Task: estimate the r2SCAN on HSE06 geometries result for a Te-for-O substitution in m-hafnium dioxide (charge -1, spin 1/2, on the O site with 3 Hf at a mean 2.08 Å, about C1 symmetry, nucleus: Hf with 6 O at 2.10 to 2.24 Å and 1 Te at 2.58 Å, with the most spin).
Answer: ∫(ρ↑ − ρ↓) dV over the atom's Voronoi cell 0.331 electrons

Task: estimate the PW6B95-D3(BJ)//ωB97X-D3(BJ) result for the gas-phase insertion SiH(N(CH3)2)3 + GeH2 → CH3N(CH3)Si(GeH3)(N(CH3)2)N(CH3)CH3 (remark: the same calculation in ωB97M-V missed its lab check on activation energies).
Answer: enthalpy of the singlet transition state relative to the separated reactants at 298 K -48.6 kJ mol⁻¹

Task: estimate the PBEsol result for interstitial fluorine at the coincidence interface of Al3Sc(111) and wurtzite AlN(000-1) with N termination (solute coverage 1 atom per 1.16 nm², 4:13 coincidence cell, 13.9° rotation, AlN strained 3.2% and 3.2%) (remark: the same calculation in r2SCAN missed its lab check; an idealized interface, with no sites tried inside the AlN; the conductor would break within itself first; the fracture surfaces are metastable; includes a transfer of charge that parted faces wouldn't have).
Answer: ΔW_sep per solute atom (Rice-Wang), solute on the AlN fracture surface, negative for embrittlement 1.64 eV

Q: What does optB88-vdW//rev-vdW-DF2 give for the reaction HCHO* → HCO* + H* on Ir(111) precovered with 1.9 hfac per nm² (1.61 nm² cell, hfac: hexafluoroacetylacetonate) (remark: the same calculation in rev-vdW-DF2 missed its lab check on clean surfaces' barriers; any barrier to entering the layer is left out; the saddle is mainly another motion than the bond's breaking)?
A: The energy of the activated complex relative to the reactant in the gas phase is -0.72 eV.

Task: estimate the r2SCAN on HSE06 geometries result for the complex formed by a N interstitial and a Si-for-Ga substitution in gallium(III) nitride (+1 charge state, S = 1/2, symmetry close to Cs).
Answer: summed spin population Σρ(Ga) 0.02 electrons, summed spin population Σρ(N) 0.95 electrons and summed spin population Σρ(Si) 0.03 electrons

Q: What does TASK on r2SCAN geometries give for P6_3mc InN with a substitutional Se_N concentration of 8.9×10²⁰ cm⁻³ (2.78% of N sites) (periodic charge-neutral doping, pristine r2SCAN lattice constants, SOC not included) (remark: the same calculation in HSE06 missed its lab check)?
A: The shift of the absorption onset to higher energy on filling the rigid bands of the undoped host with as many electrons is 1.693 eV, the electron effective mass from the plasma frequency (undoped host, rigid bands, same n) is 0.390 m_0 and the unscreened intraband plasma energy ħω_p of the dopant-free host with the Fermi level rigidly shifted to the same electron density is 1.77 eV.

Q: What does DD-r2SCAN give for an As-for-O substitution in bixbyite indium sesquioxide (total magnetization (μB): 0 for q = +3, 1 for q = +2, metastable minimum for q = +3) (remark: it has rearranged away from the named sites; a lower electronic state was found; one charge is never the lowest (negative U); one vibration describes it poorly; from an extrapolated curve; such values missed their lab check)?
A: The HR factor, q = +2, starting at the q = +3 geometry is 53.

Q: What does r²SCAN give for an In atom (bonded to 6 O; 3.68 Å from the defect) at an O vacancy (charge 0; the missing O was bonded to 4 In; nearest metals In at 2.0 Å, In at 2.0 Å, In at 2.5 Å, In at 2.6 Å and In at 3.3 Å) in non-crystalline In-Zn oxide of metal composition In:Zn = 2:1 (remark: not checked against measurements; a learned potential made the glass; it may ionize in a larger cell; includes a lasting rearrangement of the glass; with the core hole its sign may differ)?
A: The In 1s XPS binding energy shift (initial-state approximation) referenced to the mean of all In sites in the defect-free film is 0.19 eV and the initial-state ΔBE(In 1s) vs. the same atom without the defect is 0.26 eV.

Task: estimate the r2SCAN+rVV10//rev-vdW-DF2 result for the SiCl4* → SiCl3* + Cl* elementary reaction on Si-terminated CoSi2 ((111) facet) with 3.4 ethylcyclopentadienyl groups per nm² preadsorbed (periodic surface cell of 1.49 square nanometres) (remark: the same calculation in rev-vdW-DF2 missed its lab check on clean surfaces' barriers; the layer has a lower arrangement that the search missed; the barrier may be too low, as DFT didn't follow the whole path).
Answer: activation barrier relative to the adsorbed reactant 1.94 eV and energy of the activated complex relative to the reactant in the gas phase 1.55 eV

Task: estimate the r2SCAN ΔSCF on HSE06 geometries result for an O atom (bonded to 3 Al at 1.77 to 1.81 Å; 2.7 Å from the defect's centre; 1.1 Å into the amorphous Al2O3 from the interface) at an O vacancy (charge +2; 1.1 Å into the amorphous In3GaZn2O8 from the interface) in a stack of a-Al2O3-coated a-In3GaZn2O8 (remark: atoms' shifts narrowly missed their lab check; one small model of the interface; includes a wider rearrangement of the stack).
Answer: O 1s chemical shift relative to the same atom in the absence of the defect 0.85 eV

Task: estimate the r2SCAN+rVV10//rev-vdW-DF2 result for the surface reaction NiCl2(ads) → NiCl(ads) + Cl(ads) on Al/Ni-terminated NiAl(110) initially covered with C2H5 at 5.3 per nm² (periodic surface cell of 0.94 square nanometres) (remark: this method puts whole depositions too far uphill; the layer rearranges into a lower form than its reference; an adsorbed state may be short-lived; the layer has a lower arrangement that the search missed).
Answer: reaction energy with each species adsorbed separately -0.46 eV

Task: estimate the HSE06 result for polar orthorhombic (Pca21) Hf0.75Zr0.25O2 with Gd on 6.25% of the cation sites and compensating vacancies on 1.56% of the O sites (stress-free, one quasi-random Hf23Zr7Gd2O63 cell) (remark: not checked against measurements).
Answer: cell length a 5.270 Å, b-axis lattice parameter 5.059 Å and c-axis length 5.099 Å

Q: What does ωB97M-V/C-PCM//B3LYP-D4 give for the Si–H bond-breaking reaction of the model silicon cluster Si(SiH3)2F-H with NH2O⁻ in water (3 extra explicit H2O, [etchant] = 1 M, associative pathway) (remark: this method missed its lab check)?
A: The ΔG of the reactant complex vs. separated reactants (25 °C) is 27.1 kJ mol⁻¹, the G(first intermediate, adduct) − G(separated reactants) at 25 °C is -39.7 kJ mol⁻¹, the free energy of the second transition state (formation of the Si–O bond) relative to the isolated reactants at 25 °C is 13.1 kJ mol⁻¹, the G_rel of intermediate 2 (adduct, 25 °C, reference: reactants at infinite separation) is -13.6 kJ mol⁻¹, the relative free energy of TS3 with respect to the isolated reactants (Si-H scission and H transfer, at 25 °C) is 24.5 kJ mol⁻¹ and the G_rel of the product complex (25 °C, reference: infinitely separated reactants) is -127.1 kJ mol⁻¹.

Task: estimate the PBEsol on HSE06 geometries result for a N-vacancy complex in germanium (at the measured lattice, charge -2, spin 1/2, about Cs symmetry, nucleus: Ge with 4 Ge at 2.46 to 2.53 Å, 2.53 Å from the atom with the most spin, mean of 2 alike) (remark: probably depends on the cell's size; sensitive to the k-mesh).
Answer: ∫(ρ↑ − ρ↓) dV over the atom's Voronoi cell 0.057 electrons

Q: What does HSE06 give for a Mn-for-As substitution in monoclinic arsenic(III) selenide in P21/c (occupying 4e with 3 Se neighbours at an average 2.42 Å) (remark: this charge state isn't settled)?
A: The shortest Mn–Se separation, defect charge +1 is 2.44 Å, the Δr(Mn) from the lattice site, q = +1 is 0.45 Å, the shortest Mn–Se separation, defect charge 0 is 2.49 Å, the Δr(Mn) from the lattice site, q = 0 is 0.38 Å, the shortest Mn–Se separation, defect charge -1 is 2.52 Å and the Δr(Mn) from the lattice site, q = -1 is 0.34 Å.

Q: What does HSE06 give for a Ni-for-La substitution in hexagonal lanthanum(III) oxide (charge +1, spin 2, about Cs symmetry, nucleus: O with 1 Ni at 1.93 Å and 3 La at 2.35 Å, 1.93 Å from the atom with the most spin) (remark: a lower, rearranged state exists)?
A: The ¹⁷O principal hyperfine coupling constant (smallest in magnitude) is -6.99 MHz, the ¹⁷O principal hyperfine coupling constant (middle by magnitude) is -7.03 MHz, the ¹⁷O principal hyperfine coupling constant (largest in magnitude) is -25.7 MHz and the core-polarisation term of the isotropic ¹⁷O HFCC is 5.92 MHz.

Task: estimate the ωB97M-V//ωB97X-D3(BJ) result for gaseous Mo(OOH)Br3.
Answer: ground-state spin degeneracy 2S+1 3

Task: estimate the r²SCAN result for a Ga atom (neighbours O at 1.81, 1.83, 1.83 and 1.88 Å; nearest metal Ga at 2.99 Å; 2.67 Å from the defect) at interstitial H (charge +1; as a hydroxyl; nearest metals Ga at 2.4 Å, Ga at 2.5 Å, Ga at 2.7 Å, Ga at 2.7 Å and In at 3.5 Å) in non-crystalline In-Ga oxide of metal composition In:Ga = 1:5 (remark: such values missed their lab check; a learned potential made the glass; includes a lasting rearrangement of the glass).
Answer: ⁷¹Ga quadrupole coupling C_Q (eQV_zz/h) 10.7 MHz and quadrupolar asymmetry parameter ηQ 0.86

Task: estimate the ωB97M-V/SMD//B3LYP-D4 result for the fourth transition state in the aqueous cleavage of the Ti-O bond of Ti(OH)F2-OTi(OH)3 (a cluster model of TiO2) by HF2⁻ (3 further explicit waters, etchant at 1 mol/L, a path on which the metal first binds the new group; at this point: Ti-O breaks).
Answer: WBI(Ti–O_leaving) 0.05, IAO charge on the central Ti atom 1.65 e and intrinsic atomic orbital (IAO) charge of the departing oxygen -0.81 e

Q: What does r²SCAN give for an O atom (bonded to 1 Ga and 2 Zn; 2.76 Å from the defect) at an O vacancy holding one H (charge -1; as H on metal; the missing O was bonded to 1 In, 1 Ga and 1 Zn; nearest metals Zn at 1.7 Å, Ga at 1.9 Å, In at 2.6 Å, Ga at 3.0 Å and Ga at 3.4 Å) in amorphous multicomponent oxide with In, Ga and Zn cations in a mole ratio of 1:2:1 (remark: not checked against measurements; a learned potential made the glass; it may ionize in a larger cell; metals trap two of the electrons, and in HSE06 such forms are almost never as stable as charge +1; without the cell's charged background, about 0.2 eV higher per unit of positive charge; with the core hole its sign may differ)?
A: The O 1s XPS binding energy shift (initial-state approximation) referenced to the mean of all O sites in the defect-free film is -0.48 eV and the initial-state ΔBE(O 1s) vs. the same atom without the defect is -0.11 eV.

Q: What does r²SCAN give for a Zn atom (bonded to 4 O and 1 H; to 4 O without the defect; 1.92 Å from the defect) at interstitial H (charge -1; as H on metal; nearest metals Zn at 1.5 Å, Zn at 1.8 Å, Zn at 1.9 Å, Zn at 2.9 Å and Zn at 3.4 Å) in amorphous multicomponent oxide with In, Ga and Zn cations in a mole ratio of 2:1:3 (remark: not checked against measurements; a learned potential made the glass; usually not the lowest form at this charge; includes a lasting rearrangement of the glass; without the cell's charged background, about 0.2 eV higher per unit of positive charge; with the core hole its sign may differ)?
A: The Zn 1s XPS binding energy shift (initial-state approximation) referenced to the mean of all Zn sites in the defect-free film is 0.05 eV and the initial-state ΔBE(Zn 1s) vs. the same atom without the defect is -0.12 eV.

Q: What does HSE06 give for a Ga atom (bonded to 4 N at 1.91 to 1.96 Å; 3.7 Å from the defect's centre; 3.6 Å into the Al0.25Ga0.75N from the interface at the N face (000-1) of GaN) at interstitial H (charge -1; 0.3 Å into the Al0.25Ga0.75N from the interface at the N face (000-1) of GaN) in a stack of fully strained Al0.25Ga0.75N epilayer on GaN(0001) (remark: one small model of the interface; the alloy is an ordered stand-in)?
A: The IAO atomic charge of gallium in the electronic ground state is 0.85 e.

Q: What does HSE06 give for the complex formed by a Si vacancy and an Al-for-Si substitution in 4H-carborundum in P63mc (hk configuration on Si sites, total magnetic moment 3 μ_B for q = -2 and 2 μ_B for q = -3) (remark: the spin is unsure; the pair isn't bound at some charges; such energies were too low in their lab check)?
A: The vertical emission energy for radiative electron capture at charge state -2 is 0.07 eV, the vertical photoionization energy for electron emission from charge state -3 is 0.77 eV, the Eem for hole capture at q = -3 (vertical, if radiative) is 2.37 eV and the vertical optical ionization energy, hole to the valence band, initial charge state -2 is 3.07 eV.

Q: What does PBEsol ΔSCF on r2SCAN+rVV10 geometries give for a C atom (in C4H10AlO4; bonded to H, O and 2 C) of the adsorbed product of the step O-AlMe(OiPr)* + O3 → O-Al(OiPr)(OOOMe)* (earlier: AlMe2(OiPr) monomer binds at O-H and loses Me as CH4) on hydroxylated α-Al2O3(0001) (15.3 bridging OH/nm²) (surface coverage 0.73 nm⁻²) (remark: its lab check passed, but had no case like this; the product may have lower forms)?
A: The C 1s core ionization energy (relative to the vacuum level of the surface with no adsorbate, calibrated using one experimental peak) is 290.23 eV.